DFT results

Q: What does HSE06 ΔSCF on r2SCAN+rVV10 geometries give for a surface Hf atom (bonded to 6 O, and to Cl of the adsorbate; 0.8 Å below the adsorbate-free surface's top heavy atom; one of 4 alike) beside reacted NbCl5 (split into Cl4Nb (on Hf and O) and Cl (on Hf)) on clean m-HfO2(-111) (surface coverage 0.76 nm⁻²) (remark: its lab check passed, but had no case like this; other products may be lower; less sure for a transition metal in a compound)?
A: The core-level Hf 4f7/2 binding-energy shift (relative to the substrate's own line) is 0.06 eV.